formula; symmetry; case; experiment; theory; workfunction [eV]
Os2AlB2(103) slab; #139; -; -; GGA-PBE; 4.64
LaThN2(110) slab; #123; -; -; r²SCAN; 2.05
BaIrGe3(100) slab; #107; -; -; r2SCAN+rVV10; 3.67
Hf4Hg2CN2; P-3m1; (0001) surface; -; r2SCAN+rVV10; 4.63
half-Heusler MgPdSb(110) slab; -; -; -; r²SCAN; 4.45
RhCuAs4(110) slab; #10; -; -; r2SCAN+rVV10; 5.01
ThAuAs(101) slab; #62; -; -; r2SCAN+rVV10; 4.23
SrAu2Si2(112) slab; #139; -; -; GGA-PBE; 4.01
NdNiGe(101) slab; #62; treated as non-magnetic; -; r²SCAN; 2.63
Li2Ac3Rh7; P63/mmc; (10-10) surface; -; r²SCAN; 2.75
SrPd3(221) slab; #221; -; -; r²SCAN; 3.23
LiBi2Te4(0001) slab; #166; -; -; r²SCAN; 5.59
DyPdSi(101) slab; #62; -; -; r²SCAN; 3.07
ZrTiAs(100) slab; #129; -; -; GGA-PBE; 3.71
NiAs-type ScTe(10-11) slab; -; -; -; GGA-PBE; 2.78
CsCl-type TiTc(211) slab; -; -; -; GGA-PBE; 3.95
ZrTa4Si4; P21; (100) surface; -; r2SCAN+rVV10; 4.78
BaTh2As3(01-11) slab; #164; -; -; r²SCAN; 2.50
CsCl-type ScPd(211) slab; -; -; -; r2SCAN+rVV10; 3.45
B2 OsAl(100) slab; -; -; -; r²SCAN; 4.10
D022 HfGa3; I4/mmm; (112) surface; -; r²SCAN; 3.98
YSn2; Cmcm; (021) surface; -; GGA-PBE; 4.21
AcGaGe(112) slab; #119; -; -; r²SCAN; 3.51
CuAu I(001) slab; -; -; -; GGA-PBE; 4.78
ω-Hf(10-11) slab; -; -; Hf (P63/mmc): work function 3.93 eV; r²SCAN; 3.95
KIr2Sb2(001) slab; #139; -; -; r²SCAN; 1.25
Ba3YTe2Se3(21-30) slab; #193; -; -; r2SCAN+rVV10; 2.65
NaYTa2N4(001) slab; #10; -; -; GGA-PBE; 3.17
Th2Zn(101) slab; #140; -; -; GGA-PBE; 3.28
CsScRh5As2(001) slab; #123; -; -; GGA-PBE; 1.26
B2 IrAl(110) slab; -; -; -; r2SCAN+rVV10; 5.16
CrCo3; Pm-3m; (111) surface, no spin; -; GGA-PBE; 5.21